{"compound": "ilmenite-type MgSiO₃", "method": "HSEsol", "theoretical min. direct gap [eV]": 8.448, "expt.": "MgSiO3 (enstatite, Pbca): band gap = 8.8 eV (300 K, normal-incidence specular reflectance)"}
{"compound": "LiBeAs", "system": "(100)-oriented film, about 9 Å thick (on the ordered crystal's own axes)", "method": "PBEsol", "theoretical min. direct gap [eV]": 1.386}
{"compound": "(010)-oriented monoclinic ordered Cd₀.₆Zn₀.₄S surface", "space_group": "Cm", "system": "8.1 Å film", "method": "HSEsol", "theoretical min. direct gap [eV]": 2.816}
{"compound": "(001)-oriented monoclinic HfSnO₄ surface", "space_group": "P2₁/c", "system": "8.0 Å film", "method": "PBE0@PBE", "theoretical min. direct gap [eV]": 4.864}